Simulation summary

IrPtAl4 in C2/m
functional: PBEsol
bulk modulus: 175 GPa

NaGaO2 in R-3m
functional: PBEsol
energy of formation: -1.62 eV per atom

TaPt5 in C2/m, biaxially strained by +3% in the (001) plane
functional: vdW-DF3-opt2
density of states within about 0.2 eV of the Fermi level: 0.678 states/eV per atom
energy relative to the unstrained cell: 27.71 meV/atom
mean in-plane stress, positive in tension: 9.268 GPa

Ga4PAsSb2 in Pmm2, +0.75% uniaxial deformation along [010]
functional: LDA
calculated band gap: 0.00 eV

Ga6P3AsSb2 in P3m1
functional: r2SCAN
lowest optical phonon at the zone centre (negative if imaginary): 36.27 cm⁻¹
mean lattice thermal conductivity at 300 K: 20.33 W/(m K)
lattice thermal conductivity across the c axis at 300 K: 24.37 W/(m K)
mean lattice thermal conductivity at 300 K with a single isotope of each element: 20.82 W/(m K)

CaAl3Ge in Cm
functional: HSE06
remark: doubtful: it includes the strain energy of another functional's geometry
energy of formation: -0.24 eV per atom

Ca2Rh3Al in R-3m
functional: optB88-vdW
density of states within about 0.2 eV of the Fermi level: 0.491 states/eV per atom

NaLuPoTe in R3m, superlattice period 1 + 1
functional: PET-MAD-S 1.6 (machine-learned potential)
elastic Debye temperature: 179.6 K

Sr3Al2As4 in C2/c, under 1.5 GPa pressure
functional: r2SCAN+D3(BJ)
static permittivity: 14.4

3R-molybdenum diselenide, +1.5% uniaxial deformation along [11-20]
functional: GFN1-xTB (tight binding)
energy relative to the unstrained cell: 1.629 meV/atom
uniaxial stress, positive in tension: 1.688 GPa

Mg3Zn2Se2Te3 in R3m
functional: r2SCAN
remark: without LO-TO splitting
top optical phonon: 321 cm⁻¹

RbSnH2 in C2, on the lattice of RbGeH2
functional: PBEsol
static permittivity: 5.9